{"formula": "CuAu-type LiBi(110)", "case": "11.8 Å film", "xc": "PBE", "remark": "doubtful", "mean density of states in a window of roughly ±0.2 eV centred on E_F [states/eV per atom]": 0.347}
{"formula": "RuNiAl2(110)", "sg": "No. 123", "case": "12.6 Å film", "xc": "PBEsol", "mean density of states in a window of roughly ±0.2 eV centred on E_F [states/eV per atom]": 0.478}
{"formula": "NbC", "case": "(110) slab, about 13 Å thick", "xc": "RPBE", "mean density of states in a window of roughly ±0.2 eV centred on E_F [states/eV per atom]": 0.442}
{"formula": "ScTaRuFe", "sg": "No. 99", "xc": "PBEsol", "mean density of states in a window of roughly ±0.2 eV centred on E_F [states/eV per atom]": 0.365, "maximum local spin moment [μB]": 0.149}
{"formula": "tetragonal WSi2(001)", "sg": "No. 139", "case": "11.7 Å film", "xc": "rev-vdW-DF2", "mean density of states in a window of roughly ±0.2 eV centred on E_F [states/eV per atom]": 0.519}
{"formula": "Li2AgPd", "sg": "No. 225", "xc": "LDA", "mean density of states in a window of roughly ±0.2 eV centred on E_F [states/eV per atom]": 0.226, "average Fermi velocity [10⁵ m/s]": 9.286}
{"formula": "Ni(111)", "case": "5.9 Å film", "xc": "PBE", "mean density of states in a window of roughly ±0.2 eV centred on E_F [states/eV per atom]": 1.748, "spin polarization P close to the Fermi level [%]": -82.63, "maximum local spin moment [μB]": 0.731}
{"formula": "Cu2HfP2(0001)", "sg": "No. 164", "case": "18.3 Å film", "xc": "WC", "mean density of states in a window of roughly ±0.2 eV centred on E_F [states/eV per atom]": 0.151}
{"formula": "HfTiN2(110)", "sg": "No. 123", "case": "6.6 Å film", "xc": "PBEsol", "mean density of states in a window of roughly ±0.2 eV centred on E_F [states/eV per atom]": 0.414}
{"formula": "ZrTaS4", "sg": "No. 10", "case": "nanosheet, 1 layer", "xc": "PBE", "mean density of states in a window of roughly ±0.2 eV centred on E_F [states/eV per atom]": 0.358}
{"formula": "Cu2Sb", "case": "(001) slab, about 12 Å thick, with Ge for the outermost Sb", "xc": "PBE", "mean density of states in a window of roughly ±0.2 eV centred on E_F [states/eV per atom]": 0.309}
{"formula": "WMo2", "sg": "No. 139", "xc": "PBEsol", "mean density of states in a window of roughly ±0.2 eV centred on E_F [states/eV per atom]": 0.562, "average Fermi velocity [10⁵ m/s]": 7.127}